* O in place of one Ru atom 1.3 Å below the Al-terminated RuAl(100) surface, O relaxes off the site: rev-vdW-DF2 (remark: this method missed its lab check on pure metals) formation energy of substitutional O on the Ru site relative to H$_{2}$O(g) − H$_{2}$(g) and Ru(s) -0.41 eV, solute segregation energy (zero at the corresponding site 4.3 Å deep, negative where this site is more stable) -2.47 eV
* B in place of one Rh atom in the top plane of the Rh(110) surface, B relaxes off the site: rev-vdW-DF2 (remark: this method missed its lab check on pure metals) B-on-Rh defect formation energy E$_{f}$ (chemical potentials: gas-phase BH$_{3}$ − 3/2 H$_{2}$ for B, elemental solid for Rh) -1.44 eV, solute segregation energy (zero at the corresponding site 5.2 Å deep, negative where this site is more stable) -1.37 eV